DFT (LDA) run on Zr2N2Se (P63/mmc) finished: calculated lowest direct bandgap = 1.460 eV